Calculated properties

Calculations on H interstitial near the amorphous La2O3/amorphous SiO2 interface (d = 1.6 Å from interface 1 into a-La2O3, first shell: 1 La / 1 O (charge +1), 3 La (charge -1)) with r²SCAN (remark: one site in one model; one charge is only metastable; the H stays a proton, with its electrons on the stack's own atoms; its depth differs with its charge; the same calculation in HSE06 missed its lab check) yield an ε(+1/0) − E_VBM, a-La2O3 of 3.98 eV.